Formula  Symmetry  System  Method  Remark  Result
freestanding (100)-oriented tetragonal Hf0.5Zr0.5O2 (P42/nmc) thin film with a thickness of 8 cation layers  -  indexed with a = 3.6 Å, b = 3.6 Å, c = 5.2 Å, alternating Hf/Zr layers, coverage of 3 H2O per 37 Å² surface cell on each side  r2SCAN+rVV10  not checked against measurements; the bare film is only metastable; it may have no barrier to the lower form; some molecules are loosely bound and turn easily; sensitive to the arrangement of H; only metastable  change in ionisation energy from the bare film (from the bulk band edge, mean of both faces) -0.59 eV
wurtzite gallium nitride  -  As_N–Mn_Ga complex, charge 0, spin 2, about C3v symmetry, nucleus: Ga with 3 N at 1.93 to 1.94 Å and 1 As at 2.30 Å, 3.86 Å from the atom with the most spin, mean of 3 alike  HSE  the isotropic part lacks core polarization  principal ⁶⁹Ga hyperfine value (smallest in size) 8.63 MHz; principal ⁶⁹Ga hyperfine value (middle in size) 8.91 MHz; principal ⁶⁹Ga hyperfine value (largest in size) 11.2 MHz
Si diffusion along the coincidence interface of Cu(111) with β-Si3N4(0001)  -  matched at 9:1 surface cells, rotated by 0°, Si3N4 strained by -0.3% and -0.3%  RPBE  the same calculation in r2SCAN missed its lab check; an idealized interface  migration barrier of the pair of substitutional Si and a vacancy on Cu sites (along [-101]) 1.37 eV; migration barrier of the pair of substitutional Si and a vacancy on Cu sites (along [1-21]) 1.37 eV
HBr on fluorinated α-Al2O3(1-102), terminal F density 8.2 nm⁻², bridging F density 8.2 nm⁻²  -  not dissociated, surface concentration 0.82E14 cm-2  r2SCAN+rVV10  not checked against measurements; the surface is metastable, as it has a lower form  adsorption energy (negative if bound) -0.24 eV
Ga dangling-bond centre with two As and one O neighbours near the interface of Al2O3 and cation-terminated In0.5Ga0.5As(001)  -  0.5 Å into the In0.5Ga0.5As from interface 1, the upper cation-terminated (001) face of In0.5Ga0.5As against Al2O3, total charge 0, reaction: Ga-H + H2O → Ga-OH + H2  r2SCAN + harmonic transition-state theory  one path at one site in one model; the products have a lower arrangement; only H's modes are counted, with one too many at the saddle; no tunnelling; not checked against measurements  kinetic isotope effect on the reverse rate, hydrogen over deuterium (at 125 °C) 0.9; kinetic isotope effect on the reverse rate, hydrogen over deuterium (at 400 °C) 1.0
the gas-phase ligand exchange Pt(CH2CHCH2)2 + GeH4 → PtH(CH2CHCH2) + GeH3CH2CHCH2  -  -  PBE0-D3(BJ)//ωB97X-D3(BJ)  not checked against measurements  transition-state enthalpy at 298 K (relative to the separated reactants, singlet path, step 2 of 2) 70.1 kJ/mol
Pd_5 cluster on the clean distorted cubic TaN(100) surface  -  prior to any reaction with the substrate  RPBE  the same calculation in r2SCAN+rVV10 missed its lab check; rests on an intact structure that is metastable against reacting with the surface; a soft, vacancy-free slab, unlike the real crystal  energy of the heaped or upright form less the flat-lying form 0.92 eV
homogeneous gas-phase silylation step RhCl3 + Si2Cl6 → Rh(SiCl3)Cl2 + SiCl4  -  -  PW6B95-D3(BJ) on a saddle from the learned potential OrbMol-v2  not checked against measurements; DFT didn't confirm this saddle; a ground state's spin is unsure  transition-state electronic energy relative to the separated reactants (singlet path) 60.6 kJ/mol
formation of [Hf(H2PO4)2(H2O)6]²⁺ from [Hf(HPO4)(H2O)6]²⁺ and H3PO4 in water  -  ligand, in any protonation state: phosphate  ωB97M-V/C-PCM//B3LYP-D4 with no outer waters  not checked against measurements, and ωB97M-V/SMD's mean absolute error on binding constants is 9.3 log units  log10 of the equilibrium constant at 25 °C 9.9
β-phase Si3N4 (0001) surface with areal densities of 6.0 NH2/nm² and 6.0 NH/nm²  -  band of the Si-N stretch of NH2 bonded to Hf and Si (4 modes per cell) at the reacting site after the step N-H* + HfCl4 → N-HfCl3* + HCl, cell covering 1.5 square nanometres  rev-vdW-DF2  not checked against measurements; the product may have lower forms  infrared intensity (per cell, field normal to the surface) 160 km/mol
zinc-blende-type ZnO alloyed with Li and Y at cation fractions of 4.17% and 4.17%, respectively  -  0 GPa, Zn44Li2Y2O48 quasirandom supercell, single configuration  HSE06 on r2SCAN+rVV10 geometries  not checked against measurements  energy relative to the wurtzite phase 36.2 meV per formula unit
gaseous SiH2INH2  -  -  ωB97X-D3(BJ)  -  dipole moment 2.05 D
Ge-Ge bond breaking in GeH-Ge by HF2⁻ in water, corner site, ten-atom Ge cage with H termination, (111)-face cluster model  -  reactants plus 3 explicit H2O, etchant conc. 1 M, direct non-adduct route  LC-ωPBE-D3(BJ)/SMD//B3LYP-D4  this method missed its lab check; no saddle was found, so a constrained structure stands in for it  Gibbs energy of the first transition state relative to the separated reactants (Ge-F forms, Ge-Ge breaks and 2 H transfers, 25 °C) 180.8 kJ/mol
initially bare (110) surface of rutile GeO2 after exchanging 8.4 oxygen atoms per square nanometer for 2 fluorine atoms apiece  -  simulation cell with a 1.07 nm² cross-section parallel to the surface  r2SCAN+rVV10  from a provisional projection; sensitive to the slab's thickness  mean ICOHP of the intact back bonds to O before the modification (surface Ge bonded to 1 F of the added atoms) -5.66 eV; mean ICOHP of the intact back bonds to O after the modification (surface Ge bonded to 1 F of the added atoms) -5.81 eV
bulk LiF crystal  Fm-3m  etch reaction LiF(s) + N2H4(g) → LiF(N2H4)(g)  HSE06-D3(BJ)//r2SCAN+rVV10  only r2SCAN+rVV10 has a lab check's verdict  overall reaction energy per atom removed 2.09 eV
fluorinated anatase TiO2(101), with 5.2 terminal F and 5.2 bridging F per nm²  -  O atom (bonded to C, and to Ti of the surface) of intact adsorbed HCOOH, adsorbed at an areal density of 0.86/nm²  HSE06 ΔSCF on r2SCAN+rVV10 geometries  not checked against measurements  core-level O 1s binding-energy shift (relative to O bonded to C in gaseous HCOOH) 0.63 eV
periclase (magnesium oxide)  -  B_Mg–V_O complex, spin-1/2 center with charge +2, near-Cs symmetry  HSE  -  net spin on all the B atoms 0.02 electrons; net spin on all the Mg atoms 0.73 electrons; net spin on all the O atoms 0.25 electrons
single Re adatom on the Zn(0001) surface  -  -  transition-state theory on PBEsol with r2SCAN+rVV10's prefactor  the same calculation in r2SCAN+rVV10 missed its lab check on barriers; functionals disagree on its spin  rate per path of hopping in the easiest direction (25 °C) 1.1e-07 s⁻¹; rate per path of hopping in the easiest direction (100 °C) 0.0010 s⁻¹; rate per path of hopping in the easiest direction (250 °C) 31 s⁻¹; rate per path of hopping in the easiest direction (400 °C) 9700 s⁻¹
fluorinated HfO2(001) (monoclinic), 7.6 bridging F nm⁻², after adsorption of 3.8 HF nm⁻²  -  simulation cell with a 1.05 nm² cross-section parallel to the surface  rev-vdW-DF2//r2SCAN+rVV10  the starting surface has a lower form  shift of the vacuum level from the unmodified surface (against the potential deep in the slab) 0.16 eV
reaction Ti(CH3CH(CH3)O)4* + H* → Ti(CH3CH(CH3)O)3* + CH3CH(CH3)OH* on Si/Ti-terminated C54-TiSi2(131) (axes a < b < c)  -  -  r2SCAN+rVV10//rev-vdW-DF2  this method puts whole depositions too far uphill  reaction energy (each species adsorbed separately) -0.76 eV
SiH3 adsorbed on Si-terminated PtSi(011) (axes b < a < c) precovered with 3.8 CH2CHCH2 per nm²  -  1.58 nm² of surface per periodic cell  rev-vdW-DF2  -  shortest bond from adsorbate Si to surface Si 2.36 Å; Si-H bond length within the adsorbate 1.50 Å
amorphous In-Zn mixed oxide with a molar In-to-Zn ratio of 5:1  -  O atom (neighbours In at 2.14 Å (which has 6 O), In at 2.16 Å (6 O), In at 2.17 Å (5 O), In at 2.21 Å (5 O); 3.04 Å from the defect) at an O vacancy (charge 0; the missing O was bonded to 3 In; nearest metals In at 2.3 Å, In at 2.3 Å, In at 2.4 Å, In at 2.8 Å and In at 3.2 Å), spectral broadening 1 eV, measured ZnO peak used as the energy calibration standard  LAK with a full core hole on r2SCAN geometries  such values missed their lab check; a learned potential made the glass  onset of the O K-edge absorption (where the cross-section reaches 0.25 Mb) 531.48 eV; centroid of the O K-edge absorption (over 528 to 548 eV) 538.53 eV; peak energy of the O K-edge absorption (1st of 3 peaks) 533.6 eV; peak energy of the O K-edge absorption (2nd of 3 peaks) 537.6 eV; peak energy of the O K-edge absorption (3rd of 3 peaks) 540.4 eV
monoclinic zirconia  -  C_O–Sc_Zr complex, charge +1, spin 1, on the O site with 3 Zr at a mean 2.09 Å, about C1 symmetry, nucleus: O with 4 Zr at 2.12 to 2.33 Å, 2.59 Å from the atom with the most spin  r2SCAN on HSE06 geometries  in a test radical the isotropic part was over 25% off the all-electron value  isotropic ¹⁷O hyperfine coupling a -12.5 MHz; axial ¹⁷O hyperfine coupling b (A∥ = a + 2b) -2.92 MHz
zinc-blende ZnS(110), with one H2S for each top Zn, a third of them split into SH and H  -  band of the scissor of SH2 bonded to Zn (the lower in wavenumber of 2 such; one mode per cell) at the reacting site after the step S-H* + SiMe3(NMe2) → S-SiMe3* + HNMe2, 1.2 nm² cell  r2SCAN+rVV10  the product may have lower forms  harmonic wavenumber 1134 cm-1; harmonic wavenumber with D in place of H 816 cm-1